{"formula": "SbXeF7", "sg": "P21/c", "xc": "r²SCAN+rVV10", "Xe quadrupolar coupling constant CQ (absolute value) [MHz]": 709, "highest nuclear quadrupole resonance frequency of xenon [MHz]": 355}